Simulation summary

Q: What does r2SCAN give for the (1 0 0) facet of cubic Fe7PtN2 (iron platinum nitride) in No. 225?
A: The adsorption energy of O by r2SCAN is -1.334 eV.

Q: What does r2SCAN give for the (1 0 2) orthorhombic molybdenum digermanide surface in No. 62?
A: The adsorption energy of O by r2SCAN is -0.61 eV, the adsorption energy of N by r2SCAN is -0.66 eV and the adsorption energy of N less that of O by r2SCAN is -0.052 eV.

Task: estimate the r2SCAN result for the (1 3 1) orthorhombic intermetallic Ti2ZnAl3 surface in No. 65.
Answer: adsorption energy of O by r2SCAN -2.751 eV

Task: estimate the r2SCAN result for monoclinic Nb2NiP (niobium nickel phosphide) in No. 11.
Answer: adsorption energy of O by r2SCAN -2.35 eV and adsorption energy of N less that of O by r2SCAN 0.02 eV

Task: estimate the r2SCAN result for monoclinic CuSn2Sb3 (copper tin antimonide) in No. 9.
Answer: adsorption energy of O by r2SCAN 0.354 eV, adsorption energy of OOH by r2SCAN 3.19 eV and adsorption energy of O less that of OOH by r2SCAN -2.84 eV

Task: estimate the r2SCAN result for the (1 3 3) facet of orthorhombic Y2Co5B4 (yttrium cobalt boride) in No. 69 (slab: large).
Answer: adsorption energy of O by r2SCAN -2.57 eV

Task: estimate the r2SCAN result for the (1 1 1) β-tungsten monoboride surface.
Answer: adsorption energy of O by r2SCAN -0.857 eV

Q: What does r2SCAN give for the (0 0 1) facet of orthorhombic Fe5Co6Ge (iron cobalt germanide) in No. 71?
A: The adsorption energy of O by r2SCAN is -0.853 eV.

Task: estimate the r2SCAN result for the (1 1 1) facet of orthorhombic Mn2B3 (manganese boride) in No. 63 (slab: large).
Answer: adsorption energy of O by r2SCAN -1.105 eV

Task: estimate the r2SCAN result for the (1 1 -1) monoclinic intermetallic Ba2Ir2Sn surface in No. 15.
Answer: adsorption energy of O by r2SCAN -1.03 eV, adsorption energy of C by r2SCAN 1.68 eV and adsorption energy of C less that of O by r2SCAN 2.71 eV

Task: estimate the r2SCAN result for the (1 1 0) CsCl-type iron rhodium surface.
Answer: adsorption energy of O by r2SCAN -0.514 eV

Q: What does r2SCAN give for the (10-10) facet of hexagonal InMo3Te3 (indium molybdenum telluride) in No. 176?
A: The adsorption energy of O by r2SCAN is 1.41 eV, the adsorption energy of C by r2SCAN is 3.64 eV and the adsorption energy of C less that of O by r2SCAN is 2.236 eV.

Task: estimate the r2SCAN result for the (0001) rhombohedral intermetallic Lu2Co3Al surface in No. 166 (slab: large).
Answer: adsorption energy of O by r2SCAN -2.769 eV

Task: estimate the r2SCAN result for the (5 1 0) monoclinic intermetallic Fe7Al3 surface in No. 12.
Answer: adsorption energy of O by r2SCAN -0.72 eV, adsorption energy of N by r2SCAN -0.53 eV and adsorption energy of N less that of O by r2SCAN 0.19 eV

Q: What does r2SCAN give for the (1 1 2) tetragonal intermetallic LaAg2Al2 surface in No. 129 (slab: large)?
A: The adsorption energy of O by r2SCAN is -2.402 eV.

Task: estimate the r2SCAN result for orthorhombic Ca7Rh20B14 (calcium rhodium boride) in No. 69 (remark: −1.88 eV and −2.01 eV on other faces).
Answer: adsorption energy of O by r2SCAN -1.49 eV

Q: What does r2SCAN give for the (0 1 0) MoAlB MAB phase surface in No. 63?
A: The adsorption energy of O by r2SCAN is -1.69 eV, the adsorption energy of N by r2SCAN is -1.34 eV and the adsorption energy of N less that of O by r2SCAN is 0.351 eV.

Task: estimate the r2SCAN result for orthorhombic Zr2PtSi2 (zirconium platinum silicide) in No. 71.
Answer: adsorption energy of O by r2SCAN -2.023 eV

Task: estimate the r2SCAN result for the (3 0 1) tetragonal intermetallic MgPd4Au4 surface in No. 139.
Answer: adsorption energy of O by r2SCAN 1.244 eV, adsorption energy of OOH by r2SCAN 3.47 eV and adsorption energy of O less that of OOH by r2SCAN -2.23 eV

Task: estimate the r2SCAN result for the (110) surface of Mn3Fe in Pmmm.
Answer: adsorption energy of O by r2SCAN -1.43 eV, adsorption energy of C by r2SCAN 1.81 eV and adsorption energy of C less that of O by r2SCAN 3.24 eV

Task: estimate the r2SCAN result for the (0001) facet of trigonal MgAl2Ge2 (magnesium aluminum germanide) in No. 164.
Answer: adsorption energy of O by r2SCAN -0.902 eV

Q: What does r2SCAN give for the (1 1 2) orthorhombic intermetallic Mn2CoSn surface in No. 44?
A: The adsorption energy of O by r2SCAN is -0.92 eV, the adsorption energy of C by r2SCAN is 2.33 eV and the adsorption energy of C less that of O by r2SCAN is 3.246 eV.

Q: What does r2SCAN give for the (0 0 1) facet of monoclinic Hf2CoGe2 (hafnium cobalt germanide) in No. 12 (slab: large)?
A: The adsorption energy of O by r2SCAN is -1.81 eV.

Task: estimate the r2SCAN result for the (0 0 1) tetragonal YNiBC surface in No. 129 (slab: large).
Answer: adsorption energy of O by r2SCAN -0.536 eV

Q: What does r2SCAN give for the (0001) rhombohedral intermetallic Ni5Cu3 surface in No. 166?
A: The adsorption energy of O by r2SCAN is -0.07 eV, the adsorption energy of C by r2SCAN is 2.11 eV and the adsorption energy of C less that of O by r2SCAN is 2.186 eV.

Q: What does r2SCAN give for the (10-12) surface of Mn4FeGe3 in P-31m (slab: large)?
A: The adsorption energy of O by r2SCAN is -0.68 eV.

Q: What does r2SCAN give for the (0 0 1) facet of orthorhombic Pd7Se4 (palladium selenide) in No. 18?
A: The adsorption energy of O by r2SCAN is 2.15 eV, the adsorption energy of OH by r2SCAN is 0.65 eV and the adsorption energy of O less that of OH by r2SCAN is 1.50 eV.

Task: estimate the r2SCAN result for the (1 0 0) facet of tetragonal Fe2BeSi (iron beryllium silicide) in No. 139.
Answer: adsorption energy of O by r2SCAN -1.338 eV

Task: estimate the r2SCAN result for the (1 0 0) cubic intermetallic Co12Pt17 surface in No. 217.
Answer: adsorption energy of O by r2SCAN -0.267 eV

Q: What does r2SCAN give for the (001) surface of TiMoB2 in Amm2?
A: The adsorption energy of O by r2SCAN is -2.24 eV, the adsorption energy of C by r2SCAN is -0.47 eV and the adsorption energy of C less that of O by r2SCAN is 1.773 eV.

Task: estimate the r2SCAN result for the (2 0 1) facet of lautite (CuAsS) (slab: large).
Answer: adsorption energy of O by r2SCAN 0.597 eV

Task: estimate the r2SCAN result for the (1 0 0) facet of orthorhombic CuTl2As (copper thallium arsenide) in No. 63 (slab: large).
Answer: adsorption energy of O by r2SCAN 0.907 eV, adsorption energy of OOH by r2SCAN 4.02 eV and adsorption energy of O less that of OOH by r2SCAN -3.11 eV